Calculated properties

formula & space group & method & ion-clamped dielectric constant (r²SCAN) \\
\hline
CsAs$_{4}$O$_{6}$Cl & P6/mmm, no. 191 & r²SCAN & 3.48 \\